Simulation summary

Compound; Case; Functional; Remark; Result
Zr(NMe2)4 adsorbed on bare anatase TiO2(101); molecularly adsorbed at 0.52 per nm²; r²SCAN+rVV10; partly dissociated, with a bond stretched by over 18%; "shortest bond from adsorbate Zr to surface O 2.10 Å; shortest bond from adsorbate N to surface Ti 2.10 Å; largest change in Zr-N bond length on adsorption 0.374 Å; largest change in C-N bond length on adsorption 0.035 Å; largest change in C-H bond length on adsorption -0.014 Å"
Zr(NMe2)4 adsorbed on bare monoclinic HfO2(-111); molecularly adsorbed at 0.76 per nm²; r²SCAN+rVV10; -; "shortest bond from adsorbate Zr to surface O 2.18 Å; shortest bond from adsorbate N to surface Hf 2.28 Å; largest change in Zr-N bond length on adsorption 0.253 Å; largest change in C-N bond length on adsorption 0.031 Å; largest change in C-H bond length on adsorption 0.014 Å"
Zr(OiPr)4 adsorbed on hydroxylated α-Al2O3(0001), with 15.3 bridging OH per nm²; molecularly adsorbed at 0.73 per nm²; r²SCAN+rVV10; -; "shortest bond from adsorbate Zr to surface O 2.37 Å; shortest hydrogen bond (O-H···O, from the surface's H to the acceptor) 1.81 Å; largest change in Zr-O bond length on adsorption 0.078 Å; largest change in C-O bond length on adsorption 0.021 Å"